Calculated properties

AgGaTe2 in I-42d by r2SCAN meta-GGA → high-frequency dielectric constant 9.92 [expt.: electronic permittivity = 11.86 (in the basal plane, 300 K)]
La<sub>4</sub>As<sub>2</sub>O<sub>9</sub> in P1 by r2SCANh → high-frequency dielectric constant 3.29, frequency of the softest optical mode at the Brillouin-zone center 71 cm-1, highest zone-centre vibrational frequency including the LO shift 781 cm-1
Sr<sub>3</sub>W<sub>2</sub>O<sub>9</sub> in R-3c by HSE06 hybrid DFT → high-frequency dielectric constant 4.12, frequency of the softest optical mode at the Brillouin-zone center -59 cm-1, highest zone-centre vibrational frequency including the LO shift 918 cm-1
Sn<sub>3</sub>GeO<sub>5</sub> in P2<sub>1</sub> by r2SCANh → high-frequency dielectric constant 5.20, frequency of the softest optical mode at the Brillouin-zone center 28 cm-1, highest zone-centre vibrational frequency including the LO shift 779 cm-1
boron nitride in F-43m by r2SCAN meta-GGA → high-frequency dielectric constant 4.45, frequency of the softest optical mode at the Brillouin-zone center 1044 cm-1, highest zone-centre vibrational frequency including the LO shift 1302 cm-1 [expt.: electronic permittivity = 4.5 (zincblende)]
manganese metatitanate-II by HSE06, on the structure from r2SCAN+U → high-frequency dielectric constant 5.19
La<sub>2</sub>GaAlO<sub>6</sub> in R-3 by r2SCAN meta-GGA → high-frequency dielectric constant 4.48, frequency of the softest optical mode at the Brillouin-zone center 48 cm-1, highest zone-centre vibrational frequency including the LO shift 743 cm-1, mean infrared-active phonon frequency 182 cm-1
Sr<sub>3</sub>Zr<sub>2</sub>O<sub>7</sub> in I4/mmm by r2SCANh → high-frequency dielectric constant 3.81, frequency of the softest optical mode at the Brillouin-zone center -24 cm-1, highest zone-centre vibrational frequency including the LO shift 755 cm-1